When MnGeN2 in P63/mmc is calculated with DFT-HSE06, the enthalpy of formation is 0.2 eV per atom.